DFT results

With LAK ΔSCF on r2SCAN geometries, we obtain for an In atom (neighbours O at 2.10, 2.11, 2.15, 2.18, 2.19 and 2.26 Å; nearest metal Ga at 2.98 Å) in non-crystalline InGaZnO4 formed by cooling at 3 kelvin per picosecond (defect-free quenched configuration #7) (remark: not checked against measurements; a learned potential made the glass) a XPS chemical shift ΔEb of the In 3d level relative to its mean in the defect-free film of -0.64 eV.

Calculations on an In atom (neighbours O at 2.09, 2.09, 2.12, 2.17 and 2.20 Å; nearest metal In at 3.05 Å; 2.41 Å from the defect) at interstitial H (charge +1; as a hydroxyl; nearest metals Zn at 2.4 Å, In at 2.4 Å, In at 2.7 Å, In at 2.8 Å and In at 3.0 Å) in In-Ga-Zn oxide (amorphous, 4:2:3 metal atomic ratio) with r2SCAN ΔSCF (remark: not checked against measurements; a learned potential made the glass; without the cell's charged background, about 0.2 eV higher per unit of positive charge) yield a XPS chemical shift ΔEb of the In 3d level relative to its mean in the defect-free film of -0.23 eV.